DFT results

Calculations on an ordered monolayer of the phosphonic acid C6H7O3P (R-PO(OH)2 → RPO3H* + ½ H2, R = phenyl) on bare Nb(110) with BEEF-vdW on rev-vdW-DF2 geometries (remark: not checked against measurements; a small difference, which magnifies errors; at one density or more, a packing that reacted further is lower, so the layer may not last) yield a ΔE per added molecule (4.34 → 5.21 molecules/nm², ΔE < 0 favorable) of 2.0 eV. With BEEF-vdW on rev-vdW-DF2 geometries, we obtain for an ordered monolayer of the phosphonic acid C2H7O3P (R-PO(OH)2 → RPO3H* + ½ H2, R = ethyl) on bare Au(111) (remark: not checked against measurements; without the herringbone reconstruction; a small difference, which magnifies errors) a ΔE per added molecule (3.43 → 3.92 molecules/nm², ΔE < 0 favorable) of 0.2 eV and a ΔE per added molecule (3.92 → 4.58 molecules/nm², ΔE < 0 favorable) of 0.0 eV.